Simulation summary

crystal, space group, method, remark, theoretical band gap [eV]
Cd3 Hg1 S2 Se2, P3m1, PBEsol, doubtful: the gap is so narrow that the bands may be crossed or inverted, 0.1